Crystal; Symmetry; Case; measured; Method; Remark; Result
ordered MgTe0.25Se0.75; R3m; -2% biaxial strain parallel to (0001); -; SevenNet-0 (machine-learned potential); -; atomic volume 27.9 Å³ per atom
CoFe; R-3m; input structure in space group R-3m; -; DFT (r2SCAN); doubtful: it includes the strain energy of another functional's geometry; formation energy from the elements 0.02 eV per atom
ClCsI2Sn; Pmmm; -; -; PBE+D3(BJ); -; "hole effective mass mh* harmonically averaged over directions 0.353 m0; isotropic shear modulus μ (Hill approximation) 7.85 GPa; E_Hill 20.85 GPa; Poisson's ratio (Hill) 0.328; speed of sound (longitudinal, polycrystalline) 2.667 km/s"
Ag2SnCl6; P4/mnc; -; -; PBE0; -; theoretical electronic band gap 3.35 eV
zinc blende ZnSe; -; -1% biaxial strain parallel to (001); unstrained ZnSe (cubic, F-43m): static permittivity 9.12 (single crystal, 298 K, constant stress); DFT-PBEsol; doubtful; static εr 10.2
ordered AlTe0.5Se0.25S0.25; -; isolated sheet; -; DFT (LDA); -; theoretical electronic band gap 1.60 eV
Hf3N7Zr4; Immm; -; -; PET-MAD-S 1.6 (machine-learned potential); without LO-TO splitting; highest-frequency Γ mode without LO–TO splitting 504 cm⁻¹
PbSnTe2; Pmm2; -; -; LAK; doubtful: it relaxed to a cell whose proportions differ from the given one's by over 8%; theoretical smallest direct gap 0.673 eV